Simulation summary

Si(001)-(2×1):H surface, band of the Ge-B stretch of BH2 bonded to two Ge (mixed with the skeletal bend at GeH bonded to B, Ge and two Si; the higher in wavenumber of 2 such; one mode per cell) at the reacting site after the step BH3(g) + H* → BH2* + H2(g) (at a surface Ge atom next to Ge), computational cell 2.4 nm² in area; PBEsol (remark: not checked against measurements; the product may have lower forms); I_IR per cell (E ⊥ surface): 0.4 km/mol